crystal  space group  case  method  computed band gap [eV]
cesium mercury thallium chloride (CsHgTlCl6)  P312, No. 149  (11-20)-oriented surface, 13.7 Å film  r2SCAN+rVV10  2.80